When SnSiC₂ (space group P-4m2) is calculated with PBEsol, the calculated minimum vertical band gap is 1.958 eV.